[EAM (force field)] Ag3Cu4 in I4/mmm (remark: doubtful: it relaxed to a cell whose proportions differ from the given one's by over 8%): lowest optical phonon frequency at Γ (imaginary shown as negative) = 63.59 1/cm
[DFT-PBEsol] YMgAsO in P4/nmm: m_h* (harmonic average over directions) = 0.455 m0, Voigt–Reuss–Hill shear modulus = 36.56 GPa, isotropic Young's modulus in the Voigt–Reuss–Hill (VRH) scheme = 94.25 GPa, elastic tensor component C11 = 160.4 GPa, elastic tensor component C12 = 40.25 GPa